Computed values

[r2SCAN] a-InGaZnO (In:Ga:Zn = 1:4:1), Ga atom (bonded to 5 O; 3.97 Å from the defect) at an O vacancy holding two H (charge 0; as two H on metals; the missing O was bonded to 1 In and 2 Ga; nearest metals Ga at 2.1 Å, Ga at 2.4 Å, In at 2.5 Å, Ga at 2.9 Å and Ga at 3.3 Å) (remark: such values missed their lab check; a learned potential made the glass): ⁷¹Ga NMR quadrupolar coupling parameter C_Q = -10.3 MHz, quadrupolar asymmetry parameter η_Q = 0.84
[r2SCAN] 3C-SiC [F-43m], Ti on Si's site, in its lowest form at each charge (remark: not checked against measurements): principal value of the isotropic elastic dipole tensor, P, for q = 0 (positive = expansive) = 7.5 eV
[transition-state theory on rev-vdW-DF2//r2SCAN+rVV10] pristine W(110), HfCl4 adsorbed on a full inhibitor layer of dichlorodimethylsilane (bound by SiMe2Cl2 → SiC2H6* + 2 Cl*; 2.0 per nm²), A = 1.48 nm², P = 10 Pa (remark: not checked against measurements; the inhibitors move aside, over an unknown barrier; with estimated vibrations): log10 θ_eq of the intact molecule at 250 °C, neglecting reactions = -5.7
[ωB97X-D3(BJ)] gas-phase protonolysis TS for SiHCl3 + N2H4 → SiHCl2NHNH2 + HCl, reaction path with spin multiplicity 1: d(H–Cl) of the forming bond = 1.75 Å, Mayer bond order of the forming H-Cl bond = 0.38
[scalar-relativistic r2SCAN] an isolated pair of neutral He and Be atoms, lowest electronic state found: ΔE from the lowest to the next-lowest electronic configuration found at R = 1.5 Å = 0.93 eV
[PBE0-D3(BJ)//ωB97X-D3(BJ)] the gas-phase dissociative electron attachment e⁻ + Pt(PF3)2 → Pt(PF3) + PF3⁻ (remark: not checked against measurements): thermochemical onset at 0 K = 2.17 eV
[r2SCAN-D4//ωB97X-D3(BJ)] gas-phase dissociative ionization e⁻ + Ta(NtBu)(NH2) → Ta(NtBu) + NH2⁺ + 2 e⁻ (remark: not checked against measurements): thermochemical onset at 0 K = 15.24 eV
[r2SCAN+rVV10//rev-vdW-DF2] ruthenium monoaluminide [Pm-3m], (210) surface plane, outer planes as cut: Ru/Al/Ru/Al at depths of 0.0/0.7/1.3/2.0 Å (remark: not checked against measurements): γ_surf (at mid-range chemical potentials) = 3.41 J/m^2
[PBEsol on r2SCAN+rVV10 geometries] isolated slab with 8 metal-atom layers built from bulk P42/nmc HfO2 in the (100) orientation, hkl in the 3.6 × 3.6 × 5.2 Å cell setting, NH-for-O substitution at 3 per 37 Å² on each face (remark: not checked against measurements; it may have no barrier to the lower form; only metastable): γ_surf (mean of both faces, relative to the crystal and free NH3 and H2O at 0 K) = 2.60 J/m^2, E_form referenced to monoclinic P21/c bulk and free molecular NH3 and H2O at 0 K = 880.7 meV per cation
[r2SCAN] a-InGaZnO (In:Ga:Zn = 1:1:2), Zn atom (neighbours O at 1.87, 1.89 and 1.94 Å; nearest metal Ga at 2.94 Å; 2.23 Å from the defect) at interstitial H (charge +1; as a hydroxyl; nearest metals Zn at 2.2 Å, Zn at 2.5 Å, In at 2.6 Å, In at 2.8 Å and In at 2.8 Å) (remark: such values missed their lab check; a learned potential made the glass): QCC C_Q for Zn-67 = 50.0 MHz, quadrupolar asymmetry parameter η_Q = 0.35
[PBE0-D3(BJ)] gas-phase reaction BH2(CF3) → BH + CHF3 (remark: not checked against measurements): single-step barrier height in enthalpy at 298 K = 396.0 kJ mol⁻¹, ΔS^‡ for one step at 298 K, 1 bar = 4 J/(mol K)
[r2SCAN] a-In-Ga-O (cation ratio In:Ga = 2:1), In atom (bonded to 4 O; 2.48 Å from the defect) at an O vacancy holding two H (charge +2; as one H on metal and a hydroxyl; the missing O was bonded to 3 In and 1 Ga; nearest metals In at 2.1 Å, Ga at 2.1 Å, In at 2.4 Å, In at 2.6 Å and In at 3.3 Å) (remark: not checked against measurements; a learned potential made the glass; without the cell's charged background, about 0.2 eV higher per unit of positive charge; with the core hole its sign may differ): initial-state In 1s binding energy relative to the average for indium in the defect-free film = 0.39 eV, initial-state In 1s core-level shift (CLS) from the same atom's binding energy in the pristine structure = 0.30 eV
[RPBE on rescaled r2SCAN geometries] CoSi2 [Fm-3m], free-standing 1.23 nm thick (111) film, 12 atomic layers, both faces Si-terminated and cut 0.77 Å above the next Co layer, with 8.2 F atoms/nm² adsorbed in an ordered layer on the top face: DOS(E_F) normalised by the number of atoms in the conductor = 0.412 states/(eV atom)
[ωB97M-V//ωB97X-D3(BJ)] reaction GeCl(OH)3(g) → Ge(OH)3(g) + Cl(g) (remark: not checked against measurements): bond strength (BDE, 0 K) = 4.10 eV
[HSE06 on r2SCAN geometries] amorphous In-Ga-Zn oxide (In:Ga:Zn = 3:1:2), O atom (bonded to 3 In and 1 Ga; 2.68 Å from the defect) at an O vacancy holding one H (charge +1; as H on metal; the missing O was bonded to 2 In, 1 Ga and 1 Zn; nearest metals Zn at 1.8 Å, In at 2.0 Å, In at 2.1 Å, Ga at 2.8 Å and Ga at 3.5 Å) (remark: such values missed their lab check; a learned potential made the glass): nuclear quadrupole coupling constant C_Q of ¹⁷O = 3.79 MHz
[rev-vdW-DF2//r2SCAN+rVV10] Si(100)-(2×1), with one F on each dimer atom, etch step (*Si)2(*SiF)CF + F2(g) → (*Si)(*SiF)CF2 + *SiF (F2 breaking the C-Si back bond; C in place of the reacting Si atom), 1.18 nm² cell (remark: not checked against measurements): E(product) − E(separated reactants) = -5.20 eV
[optB88-vdW//rev-vdW-DF2] CHCC on the Si-terminated (021) facet of TiSi2 in the C49 structure (axis convention a < c < b) (remark: the same calculation in rev-vdW-DF2 missed its lab check): reaction energy of formation from gaseous CH4 and gaseous H2 = 3.86 eV
[ωB97M-V//ωB97X-D3(BJ)] formation of the Cl⁺ fragment ion from gaseous COCl2⁺ by neutral loss of ClCO (remark: not checked against measurements): dissociation energy at 0 K = 4.89 eV
[harmonic transition-state theory on rev-vdW-DF2] reaction Al(CH3)2(Cp)* → Al(CH3)(Cp)* + CH3* on Al/Co-terminated CoAl(110) (remark: this method missed its lab check on barriers; no saddle, as the path falls straight to the products): log10 of the forward rate constant in s⁻¹ at 200 °C = 13.0, log10 of the forward rate constant in s⁻¹ at 300 °C = 13.1, log10 of the forward rate constant in s⁻¹ at 400 °C = 13.1, log10(k_rev/s⁻¹) at 300 °C, per site at unit coverages = 0.7, log₁₀ of the surface reaction probability per collision from the gas phase at 300 °C = 0.0
[r2SCAN] a-In-Ga-O (cation ratio In:Ga = 1:5), H atom (neighbours Ga at 1.58 Å (which has 3 O), In at 2.10 Å (5 O); nearest O at 2.61 and 2.84 Å) at an O vacancy holding one H (charge 0; as H on metal; the missing O was bonded to 1 In and 2 Ga; nearest metals Ga at 1.8 Å, Ga at 2.0 Å, In at 2.1 Å, Ga at 3.6 Å and Ga at 3.6 Å) (remark: not checked against measurements; a learned potential made the glass; it may ionize in a larger cell; this form is never the stable one in HSE06): ¹H isotropic hyperfine coupling constant = 74.8 MHz, weakest principal hyperfine coupling to the hydrogen-1 nucleus = 69.0 MHz, middle eigenvalue of the ¹H hyperfine matrix (ordered by magnitude) = 70.8 MHz, principal value of A(¹H) with the largest magnitude = 84.7 MHz
[rev-vdW-DF2] CH2NH on Mo(111): change in zero-point energy upon adsorption = 0.03 eV, Bader charge on the adsorbate (net) = -0.81 e, work function change upon adsorption at one adsorbate per 1.2 nm² = -0.25 eV, maximum harmonic vibrational wavenumber of the adsorbate = 3354 1/cm
[PBEsol ΔSCF on r2SCAN geometries] anatase titania, nitrogen atom occupying an oxygen lattice site complexed with hydrogen in an interstitial position (N(O)–H(i)), charge 0, atom: N with 1 H at 1.03 Å, 3 Ti at 2.00 to 2.05 Å and 2 O at 2.53 Å, part of the defect (remark: such values missed their lab check): N 1s BE shift referenced to the nitrogen-on-oxygen defect with charge -1 = 0.59 eV
[HSE06 on r2SCAN geometries] a-In-Zn-O (cation ratio In:Zn = 5:1), H atom (neighbours In at 1.83 Å (which has 4 O), In at 2.06 Å (5 O), In at 2.10 Å (4 O); nearest O at 2.42 and 2.56 Å; H at 2.29 Å) at an O vacancy holding two H (charge 0; as two H on metals; the missing O was bonded to 3 In; nearest metals In at 2.0 Å, In at 2.1 Å, In at 2.3 Å, In at 2.8 Å and In at 3.3 Å) (remark: such values missed their lab check, which had only other elements; a learned potential made the glass; the sign means little, as η is near 1): ²H quadrupole coupling C_Q (eQV_zz/h) = 0.046 MHz, quadrupolar asymmetry parameter η_Q = 0.94
[RPBE-D3//r2SCAN+rVV10] trimethyl(pyrrolidino)silane adsorbed on bare monoclinic WO3(001), molecular adsorption, coverage 0.92 nm⁻² (remark: not checked against measurements; the gap nearly closes, so it's sensitive to the cell and method; at best metastable, as a reacted form is lower in r2SCAN+rVV10): energy of adsorption, negative when adsorption is favorable = -1.32 eV